Computed values

Q: What does r²SCAN give for Ba₂PbTe₃ [P-3m1] (+2% biaxial strain in the (0001) plane)?
A: The conduction-band effective mass is 0.30 m_0.

Q: What does MS2 give for PtCuPS2 [Cmc21] (remark: doubtful: the gap is so narrow that the bands may be inverted)?
A: The conduction-band effective mass is 0.34 m_0.

Q: What does GGA-PBEsol give for CsGeO6Cl [P312]?
A: The conduction-band effective mass is 0.71 m_0.

Task: estimate the optB88-vdW result for Ag₂MgSiO₄ [I-4].
Answer: conduction-band effective mass 0.38 m_0

Q: What does DFT-LDA give for C4Cl4S3 [P-1] (at 1 GPa)?
A: The conduction-band effective mass is 1.06 m_0.

Task: estimate the r2SCAN+rVV10 result for CH3SnNO [Pnma].
Answer: conduction-band effective mass 1.17 m_0

Task: estimate the mBJ result for KHCl₂ [R-3m].
Answer: conduction-band effective mass 1.32 m_0

Task: estimate the r²SCAN result for CsRbAg6Te4 [C2/m] (-1.6% uniaxial strain along [001]).
Answer: conduction-band effective mass 0.67 m_0

Task: estimate the r2SCAN+rVV10 result for Pb₃In₂O₆ [I4/mmm].
Answer: conduction-band effective mass 0.47 m_0

Q: What does r²SCAN give for TlC₄O₂F₂ [P-1] (-1.5% uniaxial strain along [010])?
A: The conduction-band effective mass is 1.06 m_0.

Q: What does r2SCAN+D3(BJ) give for C₈H₈N₂S₂ [C2/c] (at 3 GPa)?
A: The conduction-band effective mass is 1.21 m_0.

Task: estimate the rVV10 result for C5H4N2O3S2 [P-1].
Answer: conduction-band effective mass 2.35 m_0